Simulation summary

We ran r2SCAN on amorphous SiO2/largely crystalline HfO2 with a mixed oxide layer of 75% Li and 25% Ca (remark: a learned potential made the glass) and found that its threshold shift is -0.872 V, its added thickness is 1.217 Å and its energy per cation from its crystalline oxide is -0.686 eV.